With DFT-HSE06, we obtain for wurtzite zinc telluride a lattice parameter along the a axis of 4.334 Å, a c-axis length of 7.129 Å, a calculated density of 5.527 g/cm3, an average nearest-neighbor distance ⟨dNN⟩ of 2.659 Å, a minimum first-shell distance around Te of 2.659 Å and a maximum first-shell bond length around tellurium of 2.665 Å. In experiments on it, a = 4.31, c = 7.09 Å (wurtzite, 298 K). In experiments on ZnTe (sphalerite, F-43m), the density is 5.68 g/cm³. Calculations on Fe7Al2 (space group P-3m1) (under an applied pressure of 2.5 GPa) with DFT-PBEsol yield a lattice parameter along the a axis of 3.990 Å, a c-axis length of 7.298 Å, a calculated density of 7.344 g/cm3, an average nearest-neighbor distance ⟨dNN⟩ of 2.384 Å, a minimum first-shell distance around Fe of 2.323 Å and a maximum first-shell bond length around iron of 2.830 Å. Calculations on Ta8Co3NiAl12 (space group R-3m) (under an applied pressure of 7.5 GPa) with DFT-r2SCAN yield a lattice parameter along the a axis of 10.00 Å, a c-axis length of 11.65 Å, a calculated density of 9.906 g/cm3, an average nearest-neighbor distance ⟨dNN⟩ of 2.557 Å, a minimum first-shell distance around Al of 2.411 Å and a maximum first-shell bond length around aluminum of 2.889 Å. With DFT-r2SCAN, we obtain for PdSn3 (space group Pmmn) a lattice parameter along the a axis of 3.523 Å, a length of lattice vector b of 6.011 Å, a c-axis length of 8.833 Å, a calculated density of 8.212 g/cm3 and an average nearest-neighbor distance ⟨dNN⟩ of 2.781 Å.